Simulation summary

With r2SCAN+rVV10, we obtain for K2NiF4 (I4/mmm) a D$_{calc}$ of 3.45 g cm⁻³, a formation energy with respect to competing phases of -5 meV per atom and a crystal binding energy relative to isolated atoms of 4.24 eV atom⁻¹.
With DFT (r2SCAN), we obtain for TaNi6Al (P-6m2) a formation energy from the elements of -0.36 eV atom⁻¹.
Calculations on rhombohedral Al$_7$Ni$_3$Yb$_6$O$_{24}$ (R$\bar{3}$c) with r2SCAN+U yield a calculated E$_{gap}$ of 0.60 eV.
Calculations on tetragonal CdCa$_2$N$_2$ (I4/mmm) with r2SCAN+rVV10 yield a magnetic moment per atom of 0.00 μB/atom.
With r2SCAN+rVV10, we obtain for tetragonal Au$_2$Pd$_5$La (P4/mmm) a mean atomic volume of 17.1 A^3/atom.
Calculations on In8CoCe2 (P4/mmm, No. 123) with DFT (r2SCAN) yield a largest site-resolved magnetic moment of 1.07 μB, a magnetic polarization J of 0.00 T and a magnitude of the spin polarisation of the Fermi-level density of states of 0.0 %.
Calculations on NpO2F2 (R-3m) with r2SCAN+rVV10 yield a formation energy from the elements of -3.24 eV atom⁻¹.
Calculations on cubic PaCsSe$_3$ (Pm$\bar{3}$m) with PBEsol, at 300 K with vibrations yield an atomic volume at 300 K with phonon contributions (PBEsol) of 32.84 A^3/atom.